First-principles data

orthorhombic NdPd₂Ge (space group No. 62), (101) slab by r²SCAN => electron work function 3.0 eV
orthorhombic YPd₂Si (space group No. 62), (111) slab by r²SCAN => specific surface energy 1.5 J/m2
SrCaF4 (space group P4/mmm) by r2SCAN+rVV10 => density ρ 3.87 g cm⁻³, E_hull (compound itself excluded from the hull) 17 meV/atom, cohesive energy 5.54 eV atom⁻¹
D024 ZrPd₃ (space group No. 194), (0001) slab by r²SCAN => ΔE_ads of undissociated H₂S at the r²SCAN level -0.68 eV